Crystal & Case & Method & Remark & ⟨E⟩ over all locally relaxed O sites minus E of the most stable configuration found, charge state +2 [eV] & Site-to-site standard deviation of the energy across all O sites, charge state +2, local relaxation only [eV] \\
\hline
O-vacancy defect in amorphous InGaZnO$_4$ & 168-atom sample no. 6 & r²SCAN & a learned potential made the glass; not checked against measurements & 1.38 & 0.75 \\